* α-Si₃N₄, Ar in an interstitial position (Arᵢ), with the pure elements as reservoirs: r²SCAN with HSE06 band edges (remark: a lower state may be missing; not checked against measurements) defect formation enthalpy with the Fermi energy at midgap 3.03 eV, q minimizing the formation energy E_f(q) at E_F = E_g/2 above the VBM 0.00 e
* α-quartz SiO₂ (space group P3₂21), native O interstitial (Oᵢ), net spin 0 μB at charge 0 and 1 μB at charge -1: HISS (remark: a lower electronic state was found; one vibration describes it poorly; from an extrapolated curve; such barriers missed their lab check, and real ones can be far lower) E_b,n (classical, CC diagram, q = 0 before capture) 0.29 eV, Marcus barrier height for electron trapping at the defect with charge 0 0.09 eV, hole capture barrier from Marcus theory (initial charge state -1) 0.01 eV